Simulation summary

| Compound | Space group | Method | Calculated band gap [eV] |
|---|---|---|---|
| Bi$_2$PtNi | P$\bar{3}$m1 | PBEsol+DMFT | 0.00 |